{"formula": "amorphous Ga-Zn-O with Ga:Zn = 1:1", "case": "O atom (bonded to 1 Ga and 2 Zn at 1.83 to 1.98 Å), melt-quench model no. 3, without defects", "xc": "HSE06 on r²SCAN geometries", "remark": "such values missed their lab check; a learned potential made the glass", "¹⁷O quadrupole coupling constant (C_Q) [MHz]": 3.28}
{"formula": "amorphous In-Zn-O with In:Zn = 5:1", "case": "O atom (bonded to 2 In and 2 Zn; to 1 In and 2 Zn without the defect; 3.58 Å from the defect) at interstitial H (charge -1; as H on metal; nearest metals In at 1.9 Å, In at 1.9 Å, In at 3.2 Å, In at 3.2 Å and In at 3.5 Å)", "xc": "LAK on r²SCAN geometries", "remark": "such values missed their lab check; a learned potential made the glass; usually not the lowest form at this charge; includes a lasting rearrangement of the glass; the sign means little, as η is near 1", "¹⁷O quadrupole coupling constant (C_Q) [MHz]": 2.85}
{"formula": "amorphous Ga-Zn-O with Ga:Zn = 1:2", "case": "O atom (bonded to 1 Ga and 3 Zn; 3.51 Å from the defect) at interstitial H (charge +1; as a hydroxyl; nearest metals Ga at 2.4 Å, Zn at 2.4 Å, Zn at 2.5 Å, Zn at 2.9 Å and Zn at 3.0 Å)", "xc": "r2SCAN meta-GGA", "remark": "such values missed their lab check; a learned potential made the glass; includes a lasting rearrangement of the glass", "¹⁷O quadrupole coupling constant (C_Q) [MHz]": 2.28, "ηQ": 0.56}
{"formula": "amorphous In-Zn-O with In:Zn = 1:2", "case": "O atom (bonded to 3 In and 1 Zn at 1.98 to 2.26 Å), melt-quench model no. 3, without defects", "xc": "HSE06 on r²SCAN geometries", "remark": "such values missed their lab check; a learned potential made the glass", "¹⁷O quadrupole coupling constant (C_Q) [MHz]": -2.61}